{"compound": "ZnF2 surface with (110) orientation", "system": "reaction Zn* + 2 F* + Hdmae(g) → Zn vacancy + ZnF(dmae)(g) + HF(g) (dmae = 2-dimethylaminoethoxide) at a top Zn atom (originally bonded to 5 F), 1.65 nm² surface cell", "method": "RPBE//r2SCAN+rVV10", "remark": "r2SCAN+rVV10 missed its lab check on which materials etch", "overall reaction energy per atom removed [eV]": 1.79}
{"compound": "6-fold site of α-AlF3(01-12)", "system": "reaction Al* + 3 F* + 3 iPrOH(g) → Al vacancy + Al(OiPr)3(g) + 3 HF(g) at a top Al atom (originally bonded to 6 F), 1.92 nm² surface cell", "method": "r2SCAN+rVV10", "remark": "this method missed its lab check on which materials etch", "overall reaction energy per atom removed [eV]": 7.25}
{"compound": "bulk solid phase of YF3", "space_group": "Pnma", "system": "etch reaction YF3(s) + 2 HI(g) → YFI2(g) + 2 HF(g)", "method": "ωB97M-V//r2SCAN+rVV10", "remark": "only r2SCAN+rVV10 has a lab check's verdict", "overall reaction energy per atom removed [eV]": 4.94}
{"compound": "GaF3(01-12) at its fivefold site", "system": "reaction Ga* + 3 F* + pyridine(g) → Ga vacancy + GaF3(py)(g) (py = pyridine) at a top Ga atom (originally bonded to 5 F), 2.01 nm² surface cell", "method": "RPBE//r2SCAN+rVV10", "remark": "not checked against measurements", "overall reaction energy per atom removed [eV]": 0.95}
{"compound": "bulk SnF4", "space_group": "I4/mmm", "system": "etch reaction SnF4(s) + 3 CH3COOH(g) → SnF(CH3COO)3(g) + 3 HF(g)", "method": "rev-vdW-DF2//r2SCAN+rVV10", "remark": "only r2SCAN+rVV10 has a lab check's verdict", "overall reaction energy per atom removed [eV]": 0.84}
{"compound": "HfF4 surface with (-111) orientation", "system": "reaction Hf* + 4 F* + 3 Si(CH3)3(OCH3)(g) → Hf vacancy + HfF(OCH3)3(g) + 3 SiF(CH3)3(g) at a top Hf atom (originally bonded to 6 F), 1.78 nm² surface cell", "method": "ωB97M-V//r2SCAN+rVV10", "remark": "r2SCAN+rVV10 missed its lab check on which materials etch", "overall reaction energy per atom removed [eV]": 2.64}
{"compound": "β-PbF2(111) surface", "system": "reaction Pb* + 2 F* + 2 HCOOH(g) → Pb vacancy + Pb(HCOO)2(g) + 2 HF(g) at a top Pb atom (originally bonded to 7 F), 1.35 nm² surface cell", "method": "r2SCAN+rVV10", "remark": "this method missed its lab check on which materials etch; may include a rearrangement of the surface; the vacancy's form may be peculiar to r2SCAN+rVV10", "overall reaction energy per atom removed [eV]": 2.37}
{"compound": "fluorinated (-111) surface of monoclinic HfO2 with 18.3 F atoms per nm²", "system": "reaction Hf* + 4 F* + 2 HCl(g) → Hf vacancy + HfF2Cl2(g) + 2 HF(g) at a top Hf atom (originally bonded to 6 F; already out on the surface, 6.3 Å from its lattice site), 1.31 nm² supercell with the surface rebuilt", "method": "RPBE//r2SCAN+rVV10", "remark": "r2SCAN+rVV10 missed its lab check on which materials etch; the surface has many rebuilt forms, and lower ones may exist; the surface is metastable, as it has a lower form", "overall reaction energy per atom removed [eV]": 1.33}
{"compound": "SrF2 surface with (111) orientation", "system": "reaction Sr* + 2 F* + HNMe2(g) → Sr vacancy + SrF(NMe2)(g) + HF(g) at a top Sr atom (originally bonded to 7 F), 1.29 nm² surface cell", "method": "r2SCAN+rVV10", "remark": "this method missed its lab check on which materials etch", "overall reaction energy per atom removed [eV]": 8.48}
{"compound": "MgF2 surface with (110) orientation", "system": "reaction Mg* + 2 F* + H(Me2amd)(g) → Mg vacancy + MgF(Me2amd)(g) + HF(g) (Me2amd = N,N'-dimethylacetamidinate) at a top Mg atom (originally bonded to 5 F), 1.58 nm² surface cell", "method": "ωB97M-V//r2SCAN+rVV10", "remark": "r2SCAN+rVV10 missed its lab check on which materials etch", "overall reaction energy per atom removed [eV]": 5.90}
{"compound": "bulk solid phase of CdF2", "space_group": "Fm-3m", "system": "etch reaction CdF2(s) + 2 HCl(g) → CdCl2(g) + 2 HF(g)", "method": "RPBE//r2SCAN+rVV10", "remark": "only r2SCAN+rVV10 has a lab check's verdict", "overall reaction energy per atom removed [eV]": -0.01}
{"compound": "bulk solid phase of TiO2", "space_group": "I41/amd", "system": "etch reaction TiO2(s) + 4 CH3COOH(g) → Ti(CH3COO)4(g) + 2 H2O(g)", "method": "r2SCAN+rVV10", "remark": "the last uptake includes an O atom's return to its site", "overall reaction energy per atom removed [eV]": 0.34}
{"compound": "bulk MnCl2", "space_group": "R-3m", "system": "etch reaction MnCl2(s) + 2 N2H4(g) → MnCl2(N2H4)2(g)", "method": "HSE06-D3(BJ)//r2SCAN+rVV10", "remark": "only r2SCAN+rVV10 has a lab check's verdict", "overall reaction energy per atom removed [eV]": 0.14}
{"compound": "CuCl2 surface with (001) orientation", "system": "reaction Cu* + 2 Cl* + CH3COOH(g) → Cu vacancy + CuCl(CH3COO)(g) + HCl(g) at a top Cu atom (originally bonded to 4 Cl), 1.67 nm² surface cell", "method": "rev-vdW-DF2//r2SCAN+rVV10", "remark": "r2SCAN+rVV10 missed its lab check on which materials etch; a lower magnetic state may exist; its electronic state is in doubt", "overall reaction energy per atom removed [eV]": 2.88}
{"compound": "bulk solid phase of LaCl3", "space_group": "P63/m", "system": "etch reaction LaCl3(s) + C2H6(g) → LaCl2(C2H5)(g) + HCl(g)", "method": "rev-vdW-DF2//r2SCAN+rVV10", "remark": "only r2SCAN+rVV10 has a lab check's verdict", "overall reaction energy per atom removed [eV]": 5.71}
{"compound": "bulk solid phase of MgCl2", "space_group": "R-3m", "system": "etch reaction MgCl2(s) + dmpe(g) → MgCl2(dmpe)(g) (dmpe = 1,2-bis(dimethylphosphino)ethane)", "method": "ωB97M-V//r2SCAN+rVV10", "remark": "only r2SCAN+rVV10 has a lab check's verdict", "overall reaction energy per atom removed [eV]": 0.95}
{"compound": "surface-fluorinated β-Ga2O3(010), 11.6 F nm⁻²", "system": "reaction Ga* + 3 F* + CF3COOH(g) → Ga vacancy + GaF2(CF3COO)(g) + HF(g) at a top Ga atom (originally bonded to 3 F and 2 O), 1.37 nm² surface cell", "method": "RPBE//r2SCAN+rVV10", "remark": "r2SCAN+rVV10 missed its lab check on which materials etch; the surface is metastable, as it has a lower form", "overall reaction energy per atom removed [eV]": 2.06}
{"compound": "ScF3(100) at its sixfold site", "system": "reaction Sc* + 3 F* + TMEDA(g) → Sc vacancy + ScF3(TMEDA)(g) (TMEDA = tetramethylethylenediamine) at a top Sc atom (originally bonded to 6 F), 1.62 nm² cell", "method": "ωB97M-V//r2SCAN+rVV10", "remark": "not checked against measurements; includes a rearrangement of the surface; the vacancy's form may be peculiar to r2SCAN+rVV10", "overall reaction energy per atom removed [eV]": 2.22}
{"compound": "CaF2 surface with (111) orientation", "system": "reaction Ca* + 2 F* + 2 HNMe2(g) → Ca vacancy + Ca(NMe2)2(g) + 2 HF(g) at a top Ca atom (originally bonded to 7 F), 1.52 nm² surface cell", "method": "ωB97M-V//r2SCAN+rVV10", "remark": "r2SCAN+rVV10 missed its lab check on which materials etch", "overall reaction energy per atom removed [eV]": 10.04}
{"compound": "non-crystalline ZrF4", "system": "reaction Zr* + 4 F* + TMEDA(g) → Zr vacancy + ZrF4(TMEDA)(g) (TMEDA = tetramethylethylenediamine) at a top Zr atom (originally bonded to 6 F), 1.39 nm² surface cell", "method": "ωB97M-V//r2SCAN+rVV10", "remark": "not checked against measurements; one site of one small amorphous model", "overall reaction energy per atom removed [eV]": 0.90}
{"compound": "bulk solid phase of CuBr", "space_group": "F-43m", "system": "etch reaction CuBr(s) + 2 pyridine(g) → CuBr(py)2(g) (py = pyridine)", "method": "r2SCAN+rVV10", "overall reaction energy per atom removed [eV]": -0.11}
{"compound": "FeF3(01-12) at its fivefold site", "system": "reaction Fe* + 3 F* + HCl(g) → Fe vacancy + FeF2Cl(g) + HF(g) at a top Fe atom (originally bonded to 5 F), 1.33 nm² surface cell", "method": "RPBE//r2SCAN+rVV10", "remark": "r2SCAN+rVV10 missed its lab check on which materials etch", "overall reaction energy per atom removed [eV]": 2.24}
{"compound": "chlorinated monoclinic HfO2(-111), with 9.2 Cl per nm²", "system": "reaction Hf* + 4 Cl* + Hacnac(g) → Hf vacancy + HfCl3(acnac)(g) + HCl(g) (acnac = 4-iminopent-2-en-2-olate) at a top Hf atom (originally bonded to 4 O and 3 Cl), 1.31 nm² cell", "method": "ωB97M-V//r2SCAN+rVV10", "remark": "r2SCAN+rVV10 missed its lab check on which materials etch; includes the strain of a crowded layer; may include a rearrangement of the surface", "overall reaction energy per atom removed [eV]": 1.26}
{"compound": "bare hexagonal La2O3(0001)", "system": "reaction La* + 3 HCl(g) + pyridine(g) → La vacancy holding 3 H + LaCl3(py)(g) (py = pyridine) at a top La atom (originally bonded to 6 O), 1.20 nm² cell", "method": "rev-vdW-DF2//r2SCAN+rVV10", "remark": "not checked against measurements", "overall reaction energy per atom removed [eV]": -2.19}
{"compound": "bulk solid phase of Y2O3", "space_group": "Ia-3", "system": "etch reaction 1/2 Y2O3(s) + 3 HCl(g) + 2 CH3CN(g) → YCl3(CH3CN)2(g) + 1.5 H2O(g)", "method": "RPBE//r2SCAN+rVV10", "remark": "only r2SCAN+rVV10 has a lab check's verdict", "overall reaction energy per atom removed [eV]": -1.49}
{"compound": "(10-14) surface of NiCl2 with one extra NiCl2 unit", "system": "reaction Ni* + 2 Cl* + 2 HBr(g) → NiBr2(g) + 2 HCl(g) at the added Ni atom (originally bonded to 4 Cl), 1.44 nm² surface cell", "method": "r2SCAN+rVV10", "remark": "this method missed its lab check on which materials etch", "overall reaction energy per atom removed [eV]": 1.16}
{"compound": "amorphous HfOF2", "system": "reaction Hf* + 4 F* + H2(g) → Hf vacancy + HfHF3(g) + HF(g) at a top Hf atom (originally bonded to 6 F), 1.39 nm² cell", "method": "RPBE//r2SCAN+rVV10", "remark": "r2SCAN+rVV10 missed its lab check on which materials etch; one site of one small amorphous model", "overall reaction energy per atom removed [eV]": 2.75}
{"compound": "fluorinated alpha-Al2O3(0001), 10.2 F/nm²", "system": "reaction Al* + 3 F* + NMe3(g) → Al vacancy + AlF3(NMe3)(g) at a top Al atom (originally bonded to 3 F and 3 O), 1.37 nm² supercell with the surface rebuilt", "method": "rev-vdW-DF2//r2SCAN+rVV10", "remark": "not checked against measurements; the surface has many rebuilt forms, and lower ones may exist", "overall reaction energy per atom removed [eV]": 2.18}
{"compound": "HfF4 surface with (100) orientation", "system": "reaction Hf* + 4 F* + NH3(g) → Hf vacancy + HfF3(NH2)(g) + HF(g) at a top Hf atom (originally bonded to 6 F), 1.52 nm² surface cell", "method": "ωB97M-V//r2SCAN+rVV10", "remark": "r2SCAN+rVV10 missed its lab check on which materials etch", "overall reaction energy per atom removed [eV]": 4.82}
{"compound": "adatom on Ni(111)", "system": "reaction Ni* + 4 CO(g) → Ni(CO)4(g) at the added Ni atom (originally bonded to 3 Ni), 1.30 nm² surface cell", "method": "r2SCAN+rVV10", "remark": "not checked against measurements", "overall reaction energy per atom removed [eV]": -4.27}
{"compound": "CrF3(01-12) at its fivefold site", "system": "reaction Cr* + 3 F* + 2 Sn(acac)2(g) → Cr vacancy + CrF(acac)2(g) + 2 SnF(acac)(g) at a top Cr atom (originally bonded to 5 F), 1.27 nm² surface cell", "method": "r2SCAN+rVV10", "remark": "this method missed its lab check on which materials etch; includes a rearrangement of the surface", "overall reaction energy per atom removed [eV]": 4.14}
{"compound": "bulk BaF2", "space_group": "Fm-3m", "system": "etch reaction BaF2(s) + 2 NH3(g) → BaF2(NH3)2(g)", "method": "rev-vdW-DF2//r2SCAN+rVV10", "remark": "only r2SCAN+rVV10 has a lab check's verdict", "overall reaction energy per atom removed [eV]": 2.42}